First-principles data

Crystal; Space group; Functional; Bulk modulus [GPa]; measured
Ca2MgI6; P-31m; r2SCAN meta-GGA; 26; -
orthorhombic ZnOsRe2Zr2; Cmcm; r2SCAN meta-GGA; 228; -
hexagonal Ni7Co3La2; P6/mmm; r2SCAN meta-GGA; 135; -
trigonal BeNiMn6Nb4; P-3m1; DFT (PBEsol); 250; -
tetragonal Al4RhYLaSi2; P4/nmm; r2SCAN meta-GGA; 93; -
tetragonal Mn4V5C3; I4/mmm; r2SCAN meta-GGA; 164; -
trigonal NaSrCd2GeBi; P-3m1; r2SCAN+rVV10; 41; -
Ti6Mn5Ir; Immm; r2SCAN meta-GGA; 122; -
rhombohedral FeMn2SbO6; R3; r2SCAN+U; 163; -
Y2BeO4; P21/c; r2SCAN meta-GGA; 163; -
tetragonal Zn3V; P4/mmm; r2SCAN meta-GGA; 104; -
cubic Pd3Co2Fe11; Pm-3m; r2SCAN meta-GGA; 181; -
orthorhombic GaMg2SbN4; Pmn21; r2SCAN meta-GGA; 143; -
orthorhombic FeNb2; Pmmm; r2SCAN meta-GGA; 168; -
rhombohedral MoScFe2O6; R3; r2SCAN+U; 205; -
tetragonal Cr8Th3LaSi8; P4/mmm; DFT (PBEsol); 126; -
orthorhombic Mn2C; Pbcn; r2SCAN meta-GGA; 157; -
hexagonal MnF3; P6/m; r2SCAN+U+rVV10; 72; -
orthorhombic AlCr4LiC2; Pmma; r2SCAN meta-GGA; 110; -
rhombohedral GaHf4Sb3; R3; r2SCAN meta-GGA; 117; -
rhombohedral BeSiO3; R-3c; r2SCAN meta-GGA; 296; -
tetragonal Ga4RhLaGe2; P4/mmm; r2SCAN meta-GGA; 94; -
rhombohedral Si5O25P6; R-3; r2SCAN meta-GGA; 88; -
beta-CuI; P63mc; r2SCAN meta-GGA; 43; CuI (F-43m): bulk modulus = 35.5 GPa
tetragonal V3As2O9; P4bm; r2SCAN+U; 44; -
monoclinic ReFe3O8; C2; r2SCAN meta-GGA; 90; -
TiNbFe2; Fm-3m; DFT (PBEsol); 212; -
Ti2Co3CuGa2; Pn-3m; r2SCAN meta-GGA; 162; -
tetragonal Ga2Rh4P; P4/mmm; r2SCAN meta-GGA; 218; -
orthorhombic CuNi2; Immm; r2SCAN meta-GGA; 198; -
hexagonal VYO3; P63mc; r2SCAN+U; 172; -
P2O5; Pnma; r2SCAN+rVV10; 47; P2O5 (amorphous): bulk modulus = 24.8 GPa (293 K)